Calculated properties

Task: estimate the r²SCAN+rVV10 result for an antipolar o-HfO<sub>2</sub> (100) film (Pbca, freestanding, 6 cation layers thick) (indexed with a = 10.0 Å, b = 5.2 Å, c = 5.0 Å, coverage of 2 HF per 26 Å² on each surface) (remark: not checked against measurements).
Answer: average bond distance in metal layer 1 counting inward from the surface (mean of top and bottom) 2.102 Å, average bond distance in metal layer 2 counting inward from the surface (mean of top and bottom) 2.133 Å and average bond distance in metal layer 3 counting inward from the surface (mean of top and bottom) 2.132 Å

Q: What does r²SCAN+rVV10 give for a vacuum-separated ZrO<sub>2</sub> (011) slab containing 8 cation planes and constructed from the non-centrosymmetric orthorhombic structure (space group Pca2_1) ([001] polar axis, 1×2 in-plane cell, 1 F⁻ per 76 Å² cell added to the positive side, each paired with one F replacing O on the negative side) (remark: not checked against measurements; it may have no barrier to the lower form; only metastable)?
A: The layer-averaged bond length for cation layer 1 (layer 1 at the positive polar face) is 2.112 Å, the layer-averaged bond length for cation layer 2 (layer 1 at the positive polar face) is 2.147 Å, the layer-averaged bond length for cation layer 3 (layer 1 at the positive polar face) is 2.154 Å, the layer-averaged bond length for cation layer 4 (layer 1 at the positive polar face) is 2.136 Å, the layer-averaged bond length for cation layer 5 (layer 1 at the positive polar face) is 2.133 Å and the layer-averaged bond length for cation layer 6 (layer 1 at the positive polar face) is 2.136 Å.

Task: estimate the r²SCAN+rVV10 result for a vacuum-separated Hf<sub>0.5</sub>Zr<sub>0.5</sub>O<sub>2</sub> (111) slab containing 5 cation planes and constructed from the non-centrosymmetric orthorhombic structure (space group Pca2_1) (polar along c, Hf and Zr ordered in alternate layers, after adsorption of 1 H<sub>2</sub>O on each face of the 45 Å² cell) (remark: not checked against measurements).
Answer: layer-averaged bond length for cation layer 1 (layer 1 at the positive polar face) 2.113 Å, layer-averaged bond length for cation layer 2 (layer 1 at the positive polar face) 2.132 Å, layer-averaged bond length for cation layer 3 (layer 1 at the positive polar face) 2.129 Å, layer-averaged bond length for cation layer 4 (layer 1 at the positive polar face) 2.129 Å and layer-averaged bond length for cation layer 5 (layer 1 at the positive polar face) 2.122 Å